Q: What does HSE06 + SOC give for electrons in LiNiH3 (Pm-3m)?
A: The thermoelectric power at 900 K and a carrier density of 1e+18 cm⁻³ is -4 uV/K, the thermoelectric power at 900 K and a carrier density of 1e+19 cm⁻³ is -4 uV/K, the thermoelectric power at 900 K and a carrier density of 1e+20 cm⁻³ is -4 uV/K and the thermoelectric power at 900 K and a carrier density of 1e+21 cm⁻³ is -4 uV/K.

Q: What does r2SCAN meta-GGA give for the sodium beryllium sulfide Na$_6$BeS$_4$ (P6$_3$mc)?
A: The per-axis rms displacement of Na atoms from equilibrium at 0 K is 0.070 Å, the per-axis rms displacement of Be atoms from equilibrium at 0 K is 0.072 Å and the per-axis rms displacement of S atoms from equilibrium at 0 K is 0.056 Å.